First-principles data

formula & space group & case & method & remark & result \\
\hline
Hf3ZrC2Sn2 & P3m1 & (11-20) surface, 5.0 Å film & HSE06 & doubtful & electronic density of states near the Fermi level (within about 0.2 eV) 0.440 states/eV per atom \\
RuCo$_2$Ni$_2$Al$_5$ & P4mm & (110) face, t$_{film}$ = 8.2 Å & PBEsol & - & electronic density of states near the Fermi level (within about 0.2 eV) 0.519 states/eV per atom; maximum spin magnetic moment on a single atom 0.272 μ_B \\
simple cubic polonium & - & (111) face, t$_{film}$ = 11.4 Å & SOGGA & doubtful & electronic density of states near the Fermi level (within about 0.2 eV) 0.834 states/eV per atom \\
BaAu$_2$Al$_3$ & C2/m & (110) face, t$_{film}$ = 4.2 Å & r²SCAN & - & electronic density of states near the Fermi level (within about 0.2 eV) 0.366 states/eV per atom \\
Zr$_2$GaC & R3m & (11$\bar{2}$0) face, t$_{film}$ = 6.6 Å & HISS & - & electronic density of states near the Fermi level (within about 0.2 eV) 0.674 states/eV per atom \\
TaW$_3$ & Immm & - & r2SCAN+rVV10 & - & electronic density of states near the Fermi level (within about 0.2 eV) 0.348 states/eV per atom; ⟨v$_F$⟩ 7.930 10⁵ m/s \\
Y$_2$PtGa$_2$ & C2/m & - & vdW-DF3-opt2 & - & electronic density of states near the Fermi level (within about 0.2 eV) 0.660 states/eV per atom \\
IrRh$_4$ & - & (110)-oriented film, film thickness ~8 Å, {210}-oriented with respect to the parent cubic axes & LDA & - & electronic density of states near the Fermi level (within about 0.2 eV) 1.369 states/eV per atom \\
RhIn2 & - & (10-10) film, about 13 Å thick, with Ga for the outermost In & HSE12s & - & electronic density of states near the Fermi level (within about 0.2 eV) 0.382 states/eV per atom \\
Cu$_2$GeSeTe$_2$ & Imm2 & (100) face, t$_{film}$ = 8.5 Å & SCAN+rVV10 & doubtful & electronic density of states near the Fermi level (within about 0.2 eV) 0.292 states/eV per atom \\
LaSc2Ga2 & I4/mmm & (100) surface, 8.8 Å film & HSE06 & - & electronic density of states near the Fermi level (within about 0.2 eV) 0.764 states/eV per atom \\
Y$_4$Ag$_2$InGa & R$\bar{3}$m & - & BEEF-vdW & - & electronic density of states near the Fermi level (within about 0.2 eV) 0.877 states/eV per atom \\
SrNi$_2$P$_2$ & I4/mmm & - & HSE06 & - & electronic density of states near the Fermi level (within about 0.2 eV) 0.449 states/eV per atom \\
WMoCrC$_3$ & P3m1 & (11$\bar{2}$0) face, t$_{film}$ = 5.7 Å & PBEsol & - & electronic density of states near the Fermi level (within about 0.2 eV) 0.610 states/eV per atom \\
ZrZn$_3$ & P6$_3$/mmc & (0001) face, t$_{film}$ = 4.3 Å & HISS & doubtful & electronic density of states near the Fermi level (within about 0.2 eV) 0.595 states/eV per atom \\
Cr$_2$Te$_2$BrI & Pmm2 & ultrathin sheet, 2 monolayers & rVV10 & - & electronic density of states near the Fermi level (within about 0.2 eV) 0.223 states/eV per atom; spin polarization around the Fermi energy 73.05 %; maximum spin magnetic moment on a single atom 3.099 μ_B \\